First-principles data

r²SCAN predicts that InGaW6Te6 (space group Pm) has a net spin moment of 0.00 μB per atom.
r²SCAN predicts that Ba$_3$GeO (space group Pnma, No. 62) has a net spin moment of 0.00 μB per atom.
r²SCAN predicts that CsCu$_2$PS$_4$ (space group Pmn2$_1$, No. 31) has a net spin moment of 0.00 μB per atom.
r2SCAN+U predicts that lead lutetium bismuth oxide (Pb$_2$Lu$_2$Bi$_4$O$_{11}$) (space group Cm, No. 8) has a net spin moment of 0.00 μB per atom.
r²SCAN gives Cs$_8$La$_{10}$N$_2$S$_{17}$ (space group Cm, No. 8) a net spin moment of 0.00 μB per atom.
r²SCAN gives SrTh$_2$(CN$_2$)$_2$N$_2$ (space group R-3m, No. 166) a net spin moment of 0.00 μB per atom.
r²SCAN gives TaNiPt intermetallic (space group Ama2, No. 40) a net spin moment of 0.00 μB per atom.
r²SCAN predicts that Pd5Cu2Si (space group Pbam) has a net spin moment of 0.00 μB per atom.